* InAlPAs (R3m, #160): PBE cell parameter a 4.135 Å, c-axis length 20.20 Å, ρ 4.125 g/cm^3, ⟨dNN⟩ 2.453 Å, mean interatomic distance between arsenic and its 4 nearest neighbouring atoms 2.552 Å
* C15 CaAl2 (Fd-3m, #227): r2SCAN DOS within ~0.4 eV of EF 0.465 states/eV per atom
* TiRu2Cu(110) surface (P4/mmm, #123), 6.5 Å thick layer: PBEsol surface formation energy 2.29 J m⁻²
* Ga2TeSe (P-3m1), sheet, 2 layers: PBE+D3(BJ) (remark: doubtful) harmonic mean of the directional hole effective masses 1.551 m_e
* In3Sb3SeTe2S6 (Cm, #8): MACE-MPA-0+D3(BJ) (machine-learned potential) K0 34 GPa
* FeCoB2(100) surface (Pmn21, #31), 7.5 Å thick layer: PBEsol vacuum work function 5.15 eV
* GeSi4C4Sn (P3m1, #156), phosphorus on the carbon site (PC) (site 1 of 4), substitution level 1/12: r2SCAN (remark: doubtful: it includes the strain energy of another functional's geometry) substitution energy E_sub 0.92 eV
* elemental selenium(110) surface (Pbam, #55), 14.5 Å thick layer: LDA (remark: doubtful) DOS within ~0.2 eV of EF 0.447 states/eV per atom
* Zn2GaAlIn2O8 (C2/m, #12): PBE mean interatomic distance between aluminum and its 6 nearest neighbouring atoms 1.984 Å, mean interatomic distance between indium and its 6 nearest neighbouring atoms 2.171 Å
* N-phase sodium metaniobate: PBE computed energy gap 2.71 eV; vs measured: NaNbO3 (Pbcm): band gap 3.4 eV (approximate typical value)
* W2SSe3 (C2/m, #12): LDA (remark: doubtful) electron effective mass 0.49 m_e
* In2SeS (R3m, #160), free-standing 2D crystal, 4-layer slab: rVV10 cleavage energy Ecl 0.34 J m⁻²